Simulation summary

Crystal & Case & Theory & Shortest distance from the molecule's Al to an inhibitor's C [Å] & Precursor Al height relative to the top of the undisturbed layer (highest heavy atom) [Å] & net charge of the adsorbed molecule by Bader charge analysis [e] \\
\hline
bare Cu(111) slab & hydridodimethylaluminium adsorbed on a full inhibitor layer of aniline (bound by aniline → C6H6N* + ½ H2; 5.4 per nm²), less one molecule per cell,, supercell area of 1.48 nm² & r²SCAN+rVV10 & 2.51 & 1.7 & -0.01 \\